Compound & Symmetry & measured & Functional & Result \\
\hline
Ba$_{2}$NbO$_{3}$(BO$_{3}$) & #160 & - & DFT (r2SCAN) & magnetic moment 0.00 μB per atom \\
NaAs$_{2}$F$_{7}$ & #59 & - & r2SCAN+rVV10 & magnetic moment 0.00 μB per atom \\
KAgPdF6 & P3m1 & - & DFT (r2SCAN) & density 5.06 g/cm³; energy above competing phases 27 meV/atom; cohesive energy 3.31 eV/atom \\
KMnBr$_{4}$ & #88 & - & DFT (r2SCAN) & formation energy -1.24 eV per atom \\
wulfenite (PbMoO$_{4}$) & - & formation enthalpy = -1051.9 kJ/mol (wulfenite, 298.15 K) & DFT (r2SCAN) & formation energy -1.98 eV per atom \\
NaYI2Br2 & P2/m & - & DFT-PBE & volume 54.4 Å³ per atom \\
spinel Lu$_{2}$CdS$_{4}$ & - & - & r2SCAN+rVV10 & bulk modulus 74 GPa \\
LiVTc$_{2}$O$_{6}$ & #146 & - & r2SCAN+U & formation energy -2.02 eV per atom \\
Ir$_{2}$MnAl & #166 & - & PBEsol with spin-orbit coupling, self-consistent & self-consistent anisotropy constant K in PBEsol 9.96 MJ/m³; self-consistent anisotropy energy per magnetic atom in PBEsol 3.407 meV \\
Mn2SnN4 & Fd-3m & - & DFT (r2SCAN) & density 6.33 g/cm³; cohesive energy 4.42 eV/atom \\
TlCaF$_{5}$ & #123 & - & hybrid DFT (HSE06) & calculated least direct gap 3.46 eV \\
Mn$_{5}$Rh$_{7}$Te$_{2}$ & #166 & - & DFT (r2SCAN) & magnetic moment 1.86 μB per atom \\